Simulation summary

[r²SCAN] cubic indium(III) nitride (InN) in No. 216, +2.25% shear strain between [110] and [001]: energy relative to the unstrained cell = 2.020 meV/atom, shear stress = 1.868 GPa
[MACE-MPA-0 (machine-learned potential)] Hf3Zr2N4 in C2/m, +1.2% biaxial strain in the (001) plane: energy relative to the unstrained cell = 4.742 meV/atom, mean in-plane stress, positive in tension = 4.723 GPa
[SevenNet-0 (machine-learned potential)] MnFeNi4Ga2 in P4/mmm, +3% uniaxial strain along [001], other dimensions held: energy relative to the unstrained cell = 6.222 meV/atom, uniaxial stress, positive in tension = 5.410 GPa
[PBEsol] tetragonal FeSn4 in No. 124, +1.5% biaxial strain in the (001) plane, other dimensions held: energy relative to the unstrained cell = 4.194 meV/atom, mean in-plane stress, positive in tension = 1.864 GPa
[MACE-MPA-0 (machine-learned potential)] alpha-cristobalite germanium oxide, -2.4% uniaxial strain along [110]: energy relative to the unstrained cell = 1.054 meV/atom, uniaxial stress, positive in tension = -0.878 GPa
[SevenNet-0 (machine-learned potential)] monoclinic TiSi3O8 in No. 10, +1.5% biaxial strain in the (001) plane: energy relative to the unstrained cell = 5.713 meV/atom, mean in-plane stress, positive in tension = 7.000 GPa
[r²SCAN] Ba2La2O5 in P21/c, +1.5% biaxial strain in the (001) plane, other dimensions held: energy relative to the unstrained cell = 4.004 meV/atom, mean in-plane stress, positive in tension = 2.578 GPa
[PET-MAD-S 1.6+D3(BJ) (machine-learned potential)] rhombohedral La4Ti3O12 in No. 148, -3% biaxial strain in the (11-20) plane: energy relative to the unstrained cell = 21.25 meV/atom, mean in-plane stress, positive in tension = -9.982 GPa
[r²SCAN] monoclinic Pb2Sn3HgTe6 in No. 12, -2.4% uniaxial strain along [010], other dimensions held (remark: doubtful): energy relative to the unstrained cell = 4.988 meV/atom
[SevenNet-0 (machine-learned potential)] rhombohedral InGa6Sb5As2 in No. 160, +3% biaxial strain in the (0001) plane: energy relative to the unstrained cell = 11.36 meV/atom, mean in-plane stress, positive in tension = 1.987 GPa
[WC] TiIr in P4/mmm, -2.4% uniaxial strain along [001] (remark: doubtful): energy relative to the unstrained cell = 6.354 meV/atom
[PET-OMat-S (machine-learned potential)] rhombohedral MnFe3 in No. 166, +2.4% uniaxial strain along [0001], other dimensions held: energy relative to the unstrained cell = 5.789 meV/atom, uniaxial stress, positive in tension = 6.467 GPa
[r²SCAN] monoclinic Pb7SnS6Se2 in No. 12, -1.5% biaxial strain in the (100) plane, other dimensions held: energy relative to the unstrained cell = 5.121 meV/atom, mean in-plane stress, positive in tension = -1.998 GPa
[GFN1-xTB (tight binding)] tetragonal Ge7Si in No. 115, -2.4% biaxial strain in the (001) plane: energy relative to the unstrained cell = 9.453 meV/atom, mean in-plane stress, positive in tension = -2.566 GPa
[rVV10] monoclinic HfZr3Se12 in No. 8, -3% uniaxial strain along [010]: energy relative to the unstrained cell = 7.891 meV/atom, uniaxial stress, positive in tension = -2.784 GPa
[PBEsol] AgSbGa2S5, two-dimensional crystal, +2% biaxial strain in its plane (remark: doubtful): energy relative to the unstrained cell = 4.231 meV/atom
[PET-OMat-S (machine-learned potential)] Eu2AuGe in Fm-3m, +2.25% shear strain between [001] and [110]: energy relative to the unstrained cell = 1.117 meV/atom, shear stress = 0.610 GPa
[PET-OMAD-S (machine-learned potential)] orthorhombic Ba3GeO in No. 62, +3.6% shear strain between [001] and [100]: energy relative to the unstrained cell = 2.756 meV/atom, shear stress = 0.670 GPa
[r²SCAN] trigonal Mg3Pd4Ga2 in No. 164, +1.2% biaxial strain in the (0001) plane (remark: doubtful): energy relative to the unstrained cell = 3.305 meV/atom
[MACE-MPA-0 (machine-learned potential)] monoclinic MgZnSn2P4O16 in No. 12, -1.5% biaxial strain in the (001) plane: energy relative to the unstrained cell = 4.318 meV/atom, mean in-plane stress, positive in tension = -3.889 GPa
[PBEsol] trigonal GaAl3SbAs3 in No. 156, -1.2% biaxial strain in the (0001) plane: energy relative to the unstrained cell = 3.243 meV/atom, mean in-plane stress, positive in tension = -1.783 GPa
[PBEsol] CaCdNb4O12 in C2/m, -1.5% uniaxial strain along [010]: energy relative to the unstrained cell = 1.676 meV/atom, uniaxial stress, positive in tension = -2.641 GPa
[r²SCAN] tetragonal Ga3NAs2 in No. 119, +1.6% biaxial strain in the (001) plane: energy relative to the unstrained cell = 4.579 meV/atom, mean in-plane stress, positive in tension = 2.423 GPa
[r²SCAN] tetragonal CuAuInAlTe4 in No. 82, -0.8% biaxial strain in the (110) plane: energy relative to the unstrained cell = 1.114 meV/atom, mean in-plane stress, positive in tension = -0.744 GPa
[rev-vdW-DF2] triclinic elemental nitrogen (N) in No. 2, +0.75% uniaxial strain along [010]: energy relative to the unstrained cell = -0.047 meV/atom, uniaxial stress, positive in tension = 0.022 GPa
[PET-MAD-S 1.6+D3(BJ) (machine-learned potential)] Ge3Si3N8 in R3, +1.5% biaxial strain in the (0001) plane, other dimensions held: energy relative to the unstrained cell = 8.686 meV/atom, mean in-plane stress, positive in tension = 8.771 GPa
[GFN1-xTB (tight binding)] orthorhombic bismuth triselenide, -1.5% uniaxial strain along [010] (remark: doubtful: it relaxed to a cell whose proportions differ from the given one's by over 8%): energy relative to the unstrained cell = 1.158 meV/atom, uniaxial stress, positive in tension = -0.978 GPa
[MACE-MPA-0 (machine-learned potential)] monoclinic Tl2BiO5 in No. 15, -2.25% uniaxial strain along [100], other dimensions held: energy relative to the unstrained cell = 3.455 meV/atom, uniaxial stress, positive in tension = -3.146 GPa
[vdW-DF3-opt2] laitakarite (Bi4Se3) in No. 166, +1.2% uniaxial strain along [11-20]: energy relative to the unstrained cell = 0.472 meV/atom, uniaxial stress, positive in tension = 0.542 GPa
[MACE-MPA-0 (machine-learned potential)] tetragonal ruthenium oxide (RuO2) in No. 136, +4.5% shear strain between [100] and [001]: energy relative to the unstrained cell = 5.748 meV/atom, shear stress = 3.730 GPa
[MACE-MPA-0 (machine-learned potential)] Fe5CoNi2 in I4/mmm, -2% biaxial strain in the (001) plane: energy relative to the unstrained cell = 5.559 meV/atom, mean in-plane stress, positive in tension = -4.102 GPa
[PET-OMat-S (machine-learned potential)] wurtzite CdO in P63mc, -2% uniaxial strain along [11-20]: energy relative to the unstrained cell = 1.404 meV/atom, uniaxial stress, positive in tension = -1.339 GPa